Simulation summary

Within PBEsol, K3ScH2F4 (C2/m, monoclinic) (remark: doubtful: the cell and its end members may not have kept one structure) is found to have an energy of mixing from K3ScF6 and K3ScH6 in the C2/m structure of -6.596 meV/atom.